First-principles data

| Compound | Symmetry | Theory | Bulk modulus [GPa] |
|---|---|---|---|
| ScCsS<sub>2</sub> | No. 166 | DFT-PBEsol | 51 |